Computed values

Within r²SCAN, Bi2Ba2O7 in Imma is found to have an electron density of states mass of 0.34 m_e, an effective density of conduction states at 300 K of 4.9e+18 per cm³, a distance to the next conduction band of 2.38 eV, a hole mass of 2.2 m_e, a hole density of states mass of 4.9 m_e and an effective density of valence states at 300 K of 2.7e+20 per cm³. Pt3Ni in P4/mmm was studied in r²SCAN, where its site moments (Ni) equals 1.10 μB. GaMnPt2 in I4/mmm was studied in r²SCAN, where its nearest neighbours (Pt–Ga) equals 2.71 Å and its nearest neighbours (Pt–Mn) equals 2.71 Å. TiCr3Ag3S8 in Cm was studied in r²SCAN, where its field gradient Vzz (Ti) equals -1.03 ×10²¹ V/m², its field gradient's asymmetry (Ti) equals 0.83, its quadrupole coupling size (Ti) equals 6.18 MHz and its highest NQR line (Ti) equals 1.23 MHz. TiSbS3 in Pnma was studied in r2SCAN+rVV10, where its states at the Fermi level equals 0.19 per eV per atom. Within r2SCAN+rVV10, SrAg2SnSe3S in P1 is found to have a volume of 26 Å³ per atom. InAu6Sr12 in Im-3 was studied in r²SCAN, where its field gradient Vzz (Sr) equals 2.98 ×10²¹ V/m², its field gradient's asymmetry (Sr) equals 0.85, its quadrupole coupling size (Sr) equals 22.0 MHz, its highest NQR line (Sr) equals 3.44 MHz and its field gradient Vzz (In) equals 0.00 ×10²¹ V/m². Within r2SCAN+rVV10 shifted to the HSE06 gap, copper(I) tetraiodomercurate(II) (Cu2HgI4) in P-42m is found to have a theoretical onset above band gap of 0.07 eV, an onset of direct absorption at 10 per μm of 2.41 eV, a direct absorption at 589 nm of 5.3 per μm and an efficiency of an ideal solar cell 0.5 μm thick by direct absorption of 30.0 %. AlNi4Hf in F-43m was studied in r²SCAN, where its field gradient Vzz (Hf) equals 0.00 ×10²¹ V/m², its field gradient Vzz (Ni) equals -4.62 ×10²¹ V/m², its field gradient's asymmetry (Ni) equals 0.00, its quadrupole coupling size (Ni) equals 18.1 MHz, its highest NQR line (Ni) equals 9.04 MHz and its field gradient Vzz (Al) equals 0.00 ×10²¹ V/m². Within r²SCAN, TiNi3Al2 in P-3m1 is found to have a resistivity times mean free path along worst axis of 17.2 ×10⁻¹⁶ Ω m². Within HSE, AgCa3O4 in Cmmm is found to have a sizes of the largest moments within atomic spheres (Ag) of 0.42 μB and a sizes of the largest moments within atomic spheres (O) of 0.17 μB. Within r²SCAN, SnIn2O5 in Pnma is found to have a mean electron mass of 0.20 electron masses. PtMg4Y in Pmma was studied in r²SCAN, where its bulk modulus equals 57 GPa. MnSe in P63mc was studied in r²SCAN, where its mean Bader charge (Mn) equals 1.14 e and its mean Bader charge (Se) equals -1.14 e. Within r2SCAN+U, Cr2NiBaO8 in R-3 is found to have an other spins edge below the valence band top of 0.39 eV and an other spins edge above the conduction band bottom of 0.03 eV. ZnPd3La2Si4 in P-4m2 was studied in r²SCAN, where its shear modulus equals 57.8 GPa, its Young's modulus equals 150 GPa, its Poisson ratio equals 0.29, its density equals 7.00 g/cm³, its hydrostatic bulk modulus equals 121 GPa and its universal anisotropy index equals 0.34. SnNb5Ge2 in I4/mcm was studied in r²SCAN, where its mean Bader charge (Nb) equals 0.70 e, its mean Bader charge (Sn) equals -1.15 e and its mean Bader charge (Ge) equals -1.18 e. C3H15Cl3MnNO3P in P21 was studied in r2SCAN+rVV10, where its mean electron mass equals 5.40 electron masses. CrAg3F7 in Cm was studied in r2SCAN+U, where its field gradient Vzz (Cr) equals 2.08 ×10²¹ V/m², its field gradient's asymmetry (Cr) equals 0.06, its quadrupole coupling size (Cr) equals 7.55 MHz and its highest NQR line (Cr) equals 3.78 MHz. RhNiLa3 in C2/m was studied in r²SCAN, where its elastic constant (C11) equals 43.4 GPa, its elastic constant (C12) equals 33.0 GPa, its elastic constant (C13) equals 26.5 GPa, its elastic constant (C22) equals 71.1 GPa, its elastic constant (C23) equals 28.1 GPa and its elastic constant (C33) equals 54.1 GPa. Within r²SCAN, Ti5TaC3 in C2/m is found to have a plasma frequency of 3.26 eV, a rms Fermi velocity of 3.19 ×10⁵ m/s, a resistivity times mean free path of 15.8 ×10⁻¹⁶ Ω m², a lowest plasma frequency of 2.97 eV, a highest plasma frequency of 3.57 eV and a resistivity times mean free path along best axis of 13.0 ×10⁻¹⁶ Ω m². Within r²SCAN, MgPd14In in P4/mmm is found to have a permittivity at 633 nm (ε1) of -13 and a permittivity at 633 nm (ε2) of 19. Within r2SCAN shifted to the HSE06 gap, silver orthovanadate (Ag3VO4) in P-43n is found to have a direct absorption at 589 nm of 0.00 per μm and an efficiency of an ideal solar cell 0.5 μm thick by direct absorption of 10.8 %. Zn5Rh6As in Immm was studied in r²SCAN, where its interband ε2 (3 eV) equals 13 and its interband ε2 (5 eV) equals 5.2. Within r²SCAN, ω-hafnium is found to have an elastic constant (C11) of 207 GPa, an elastic constant (C12) of 75.8 GPa, an elastic constant (C13) of 45.8 GPa, an elastic constant (C33) of 262 GPa and an elastic constant (C44) of 58.0 GPa. Sc2Au3In5 in Cmc21 was studied in r²SCAN, where its volume equals 22 Å³ per atom. Within HSE, TaCuLi2Se4 in P-42m is found to have a theoretical least direct gap of 3.17 eV, a theoretical band gap with spin-orbit coupling of 2.74 eV and a theoretical least direct gap with spin-orbit coupling of 3.11 eV. Within HSE, NaBiWO8S in I-4 is found to have a theoretical band gap of 5.2 eV. ZrMnBa2S6 in P21/c was studied in r²SCAN, where its states at the Fermi level equals 0.11 per eV per atom. Zn2Ga6Sn in C2/m was studied in r²SCAN, where its mean Bader basin volume (Zn) equals 15.5 Å³, its mean Bader basin volume (Ga) equals 18.4 Å³ and its mean Bader basin volume (Sn) equals 25.4 Å³. AuIn3O6 in P-1 was studied in r²SCAN, where its bulk modulus equals 171 GPa. Within r2SCAN+U, lithium manganese borate (LiMnBO3) in P-6 is found to have a mean Bader charge (Li) of 0.90 e, a mean Bader charge (Mn) of 1.53 e, a mean Bader charge (B) of 2.40 e and a mean Bader charge (O) of -1.61 e.